DFT results

Crystal & Symmetry & Method & Volume per atom [Å³ per atom] \\
\hline
Rh2BeAl & Cmmm, no. 65 & DFT-r2SCAN & 11.9 \\